DFT results

Calculations on InCa3 [Cmcm, #63] with GGA-PBEsol yield an average volume per atom of 34.5 Å³ per atom.
With r2SCAN meta-GGA, we obtain for Ti4Ir3 [R-3] an average volume per atom of 14.9 Å³ per atom.